Computed values

With rev-vdW-DF2//r²SCAN+rVV10, we obtain for the etch step (*O)3SiF + HCl(g) + NH3(g) → (*O)2SiClF + *OH + NH3(g) (HCl breaking the Si-O back bond, with NH3 as the proton's relay) on α-cristobalite SiO2(101) with 4.9 single silanols per nm² (1.63 nm² cell) (remark: r2SCAN+rVV10 missed its lab check on barriers; a better way to the gas may need less; a higher saddle may lie on the way; a proton is already shared or passed in the adsorbed state; the saddle covers only a later part of the step) an overall activation barrier including desorption (largest uphill energy difference from any state to a later one) of 2.59 eV.
Calculations on SiF₄ on a fluorinated bixbyite Y₂O₃(111) slab with 3.1 F in bridging sites per nm² (associative (non-dissociative) adsorption at 0.52 nm⁻²) with r²SCAN+rVV10 yield a distortion energy of the surface on adsorption of 0.84 eV, a deformation energy of the adsorbate of 3.37 eV, an interaction energy of the deformed adsorbate and surface of -6.44 eV, an E_ads,nl (nonlocal dispersion part of the adsorption energy) of -0.31 eV, a change in zero-point vibrational energy on adsorption of 0.03 eV and a harmonic wavenumber of the highest-frequency adsorbate mode of 972 cm⁻¹.
Calculations on an O vacancy with added 2 H (charge +4; 2.1 Å into the amorphous In3GaZn2O8 from the interface; nearest its centre are H at 1.5 Å, H at 1.6 Å and O at 1.9 Å) in a stack of amorphous HfO₂ on an amorphous In₃GaZn₂O₈ substrate with PBEsol on HSE06 geometries (remark: atoms' shifts narrowly missed their lab check; one small model of the interface; includes a wider rearrangement of the stack; the passivant doesn't stay bonded at the defect) yield a defect-induced O 1s BE shift in the initial-state approximation (one atom, 1.9 Å from the defect center) of 2.26 eV, a defect-induced O 1s BE shift in the initial-state approximation (one atom, 2.0 Å from the defect center) of 1.88 eV, a defect-induced O 1s BE shift in the initial-state approximation (one atom, 2.2 Å from the defect center) of 0.75 eV, a defect-induced In 3d BE shift in the initial-state approximation (one atom, 2.2 Å from the defect center) of 1.19 eV, a defect-induced In 3d BE shift in the initial-state approximation (one atom, 2.4 Å from the defect center) of 1.25 eV and a defect-induced O 1s BE shift in the initial-state approximation (one atom, 2.5 Å from the defect center) of 1.03 eV.
With r²SCAN on PBEsol geometries, we obtain for randomly placed Re atoms on Ir sites in Ir (space group Fm-3m) (12.0 per 100 lattice sites) a Fermi-level DOS per atom of 0.79 states/(eV atom).